We ran PBE on tetragonal Cl2 Mg1 Na4 Te2 (I4/mmm) (under uniaxial strain of -2.25% in the [110] direction) and found that its energy relative to the unstrained cell is 1.995 meV/atom and its uniaxial stress, positive in tension is -1.092 GPa. When Ge3Si3N8 (P-6) (+1.5% biaxial strain in the (0001) plane, other dimensions held) is calculated with PBE, the energy relative to the unstrained cell is 7.555 meV/atom and the mean in-plane stress, positive in tension is 7.000 GPa. When orthorhombic AgCuHgI$_4$ (silver copper mercury iodide) (P222) (-2% (001) biaxial strain) is calculated with PBE, the energy relative to the unstrained cell is 2.368 meV/atom and the mean in-plane stress, positive in tension is -0.483 GPa. We ran SevenNet-0 (machine-learned potential) on CoNiCu2 (Imm2) (+3% uniaxial strain along [001]) and found that its energy relative to the unstrained cell is 4.832 meV/atom and its uniaxial stress, positive in tension is 4.567 GPa. We ran PET-OMAD-S (machine-learned potential) on tetragonal CuGaI$_4$ (copper gallium iodide) (I$\bar{4}$) (+0.75% (001) biaxial strain) and found that its energy relative to the unstrained cell is 0.089 meV/atom and its mean in-plane stress, positive in tension is 0.053 GPa. When orthorhombic WMnCo$_2$P$_2$ (tungsten manganese cobalt phosphide) (Pmn2$_1$) ((100) in-plane biaxial strain of +3%, no out-of-plane cell relaxation) is calculated with MACE-MPA-0 (machine-learned potential), the energy relative to the unstrained cell is 22.99 meV/atom and the mean in-plane stress, positive in tension is 10.11 GPa. We ran PET-OMat-S (machine-learned potential) on VNbC2 (P-6m2) (-3% biaxial strain in the (0001) plane, other dimensions held) and found that its energy relative to the unstrained cell is 38.45 meV/atom and its mean in-plane stress, positive in tension is -21.92 GPa. When GeSi3 (R3m) (+1.5% biaxial strain in the (0001) plane) is calculated with Tersoff (force field), the energy relative to the unstrained cell is 5.878 meV/atom and the mean in-plane stress, positive in tension is 2.982 GPa. When trigonal InGa$_2$N$_3$ (indium gallium nitride) (P3m1) ((0001) in-plane biaxial strain of +2%, no out-of-plane cell relaxation) is calculated with GFN1-xTB (tight binding), the energy relative to the unstrained cell is 7.065 meV/atom and the mean in-plane stress, positive in tension is 3.794 GPa. When rhombohedral MgZn$_6$O$_7$ (magnesium zinc oxide) (R3m) (+3% (0001) biaxial strain) is calculated with SevenNet-0+D3(BJ) (machine-learned potential), the energy relative to the unstrained cell is 15.28 meV/atom and the mean in-plane stress, positive in tension is 6.621 GPa. When orthorhombic CuBiO$_2$ (copper bismuth oxide) (Immm) ((010) in-plane biaxial strain of -2.25%, no out-of-plane cell relaxation) is calculated with PET-MAD-S 1.6 (machine-learned potential), the energy relative to the unstrained cell is 10.79 meV/atom and the mean in-plane stress, positive in tension is -5.016 GPa. We ran MEAM (force field) on TiAl2 (Cmmm) (+2.4% uniaxial strain along [100]) and found that its energy relative to the unstrained cell is 3.431 meV/atom and its uniaxial stress, positive in tension is 2.804 GPa. We ran PBE on trigonal ordered Cd$_{0.5}$Hg$_{0.5}$Se (P3m1) (-1% (0001) biaxial strain) and found that its energy relative to the unstrained cell is 1.517 meV/atom and its mean in-plane stress, positive in tension is -0.791 GPa. We ran PBEsol on B20 RuGe (P2$_1$3) (+3% (001) biaxial strain) and found that its energy relative to the unstrained cell is 17.21 meV/atom and its mean in-plane stress, positive in tension is 6.521 GPa. When rhombohedral intermetallic Th$_2$Sn$_3$Bi$_3$ (R$\bar{3}$m) (under uniaxial strain of +1.5% in the [0001] direction) is calculated with r2SCAN, the energy relative to the unstrained cell is 1.361 meV/atom and the uniaxial stress, positive in tension is 0.896 GPa. We ran Stillinger-Weber (force field) on Zn8S7Se (P3m1) (+3% uniaxial strain along [0001], other dimensions held) and found that its energy relative to the unstrained cell is 6.083 meV/atom and its uniaxial stress, positive in tension is 3.156 GPa. We ran r2SCAN on monoclinic Br2 H8 N4 Zn1 (C2/m) (+2% (001) biaxial strain) and found that its energy relative to the unstrained cell is 0.863 meV/atom and its mean in-plane stress, positive in tension is 0.866 GPa. We ran PET-OMat-S (machine-learned potential) on a 2D slab of As2 S2 Se1 (in-plane strain: -1%, biaxial) and found that its energy relative to the unstrained cell is 0.619 meV/atom and its mean in-plane stress, positive in tension is -0.187 N/m. We ran LDA on rhombohedral ordered GaTe$_{0.5}$Se$_{0.5}$ (R3m) (-1.2% (0001) biaxial strain) and found that its energy relative to the unstrained cell is 2.480 meV/atom and its mean in-plane stress, positive in tension is -1.272 GPa. When cubic indium nitride (under uniaxial strain of +3% in the [110] direction) is calculated with GFN1-xTB (tight binding), the energy relative to the unstrained cell is 3.873 meV/atom and the uniaxial stress, positive in tension is 2.574 GPa. When Cu4PdNiSn2 (Pmm2) (-3% biaxial strain in the (001) plane, other dimensions held) is calculated with MACE-MPA-0 (machine-learned potential), the energy relative to the unstrained cell is 25.87 meV/atom and the mean in-plane stress, positive in tension is -10.49 GPa. We ran PBE+D3(BJ) on orthorhombic antimony trisulfide (Pnma) (uniaxial strain ∥ [010]: +1.5%, transverse dimensions constant) and found that its energy relative to the unstrained cell is 1.555 meV/atom and its uniaxial stress, positive in tension is 1.398 GPa. We ran PBE+D3(BJ) on rhombohedral indium gallium aluminum oxide (InGaAl2O6) (#146) (ε_biax = -2.4% in the (0001) plane) and found that its energy relative to the unstrained cell is 17.98 meV/atom and its mean in-plane stress, positive in tension is -12.47 GPa. When trigonal ordered Cd$_{0.5}$Zn$_{0.5}$O (P3m1) (-0.5% (0001) biaxial strain) is calculated with PBEsol, the energy relative to the unstrained cell is 0.366 meV/atom and the mean in-plane stress, positive in tension is -0.708 GPa.